{"formula": "Cu Σ3(110) twist GB with substitutional S at the open site", "xc": "PET-MAD (a learned potential, grain ang: 16, relaxed ang: 12)", "segregation energy per point defect [eV]": -0.396, "excess volume per unit grain boundary area [Å]": 0.830}